Computed values

Ta9Re2Si16 (P1), close pair | PET-OMAD-S (machine-learned potential) | pair association energy (negative favors association) -0.638 eV